| Compound | Case | Method | Remark | Result |
|---|---|---|---|---|
| a-HfO2 with a surface OH coverage of 6.7 per nm² | reaction O-[C3H9Si]* + ZnEt2 → O-ZnEt* + [C3H9Si]Et (ZnEt2 = diethylzinc) at a full inhibitor layer of (dimethylamino)trimethylsilane (bound by SiMe3(NMe2) + H* → SiC3H9* + C2H7N; 2.5 per nm²), less one molecule per cell,, in-plane cell area 1.19 nm² | r2SCAN+rVV10 | one patch of a glass that a learned potential made | Bader charge of the reacting O atom at the transition state -1.46 e; Bader charge of the reacting Si atom at the transition state 2.89 e; Bader charge of the reacting Zn atom at the transition state 1.05 e; Bader charge of the reacting C atom at the transition state -0.46 e |
| amorphous SiO2 with 4.1 OH per nm² | reaction O-[C6H15Si]* + HfCl4 → O-HfCl3* + [C6H15Si]Cl at a full inhibitor layer of (tert-butyl)(dimethylamino)dimethylsilane (bound by SiMe2(tBu)(NMe2) + H* → SiC6H15* + C2H7N; 2.1 per nm²), less one molecule per cell,, 1.45 nm² cell | r2SCAN+rVV10 | one patch of a glass that a learned potential made; the slab has a lower form | Bader charge of the reacting O atom at the transition state -1.55 e; Bader charge of the reacting Si atom at the transition state 2.75 e; Bader charge of the reacting Hf atom at the transition state 2.48 e; Bader charge of the reacting Cl atom at the transition state -0.65 e |
| a-Al2O3 with a surface OH coverage of 7.2 per nm² | reaction O-H* + MoCl5 → O-MoCl4* + HCl at a full inhibitor layer of (dimethylamino)dimethyl(3,3,3-trifluoropropyl)silane (bound by SiMe2(C2H4CF3)(NMe2) + H* → SiC5H10F3* + C2H7N; 1.8 per nm²), in-plane cell area 1.11 nm² | r2SCAN+rVV10 | an unconfirmed saddle; one patch of a glass that a learned potential made; the slab has a lower form | Bader charge of the reacting O atom at the transition state -1.26 e; Bader charge of the reacting Mo atom at the transition state 2.21 e; Bader charge of the reacting Cl atom at the transition state -0.51 e |
| β-Si3N4(0001) with 6.0 OH and 6.0 NH per nm², carrying the product of O-H* + Ru(cymene)(chd) → O-Ru(cymene)(chd·H)* | reaction Ru(cymene)(chd·H)* + H2 → RuH(cymene)(chd·H)* + H* (with that H on an atom that held the fragment), in-plane cell area 1.50 nm² | r2SCAN+rVV10 | the slab has a lower form | Bader charge of the reacting O atom at the transition state -1.57 e; Bader charge of the reacting Ru atom at the transition state 0.85 e |
| hydroxylated monoclinic ZrO2 (-111) surface with a bridging OH density of 4.5 nm⁻² | reaction O-H* + MoCl5 → O-MoCl4* + HCl at a full inhibitor layer of ethanol (bound by EtOH + OH* → C2H5O* + H2O; 4.5 per nm²), less one molecule per cell,, in-plane cell area 1.33 nm² | r2SCAN+rVV10 | - | Bader charge of the reacting O atom at the transition state -1.10 e; Bader charge of the reacting H atom at the transition state 0.64 e; Bader charge of the reacting Mo atom at the transition state 2.20 e; Bader charge of the reacting Cl atom at the transition state -0.70 e |
| OH-covered wurtzite CoO(0001) (5.7 bridging OH/nm²) as a model for the native oxide on Co | reaction O-H* + Ru(tmm)(CO)3 → O-Ru(CO)3(tmm·H)* (Ru(tmm)(CO)3 = tricarbonyl(trimethylenemethane)ruthenium) at a full inhibitor layer of aniline (bound by aniline + OH* → C6H6N* + H2O; 3.6 per nm²), less one molecule per cell,, in-plane cell area 1.40 nm² | r2SCAN+rVV10 | an unconfirmed saddle | Bader charge of the reacting O atom at the transition state -1.23 e; Bader charge of the reacting H atom at the transition state 0.55 e; Bader charge of the reacting Ru atom at the transition state 0.95 e; Bader charge of the reacting C atom at the transition state -0.13 e |
| a-TiO2 (4.1 OH/nm²) bearing O-Ru(C6H6)(chd·H)* formed by O-H* + Ru(C6H6)(chd) → O-Ru(C6H6)(chd·H)* | reaction Ru(C6H6)(chd·H)* + H2 → RuH(C6H6)(chd·H)* + H* (with that H on an atom that held the fragment), in-plane cell area 1.46 nm² | r2SCAN+rVV10 | one patch of a glass that a learned potential made | Bader charge of the reacting O atom at the transition state -1.01 e; Bader charge of the reacting Ru atom at the transition state 0.84 e |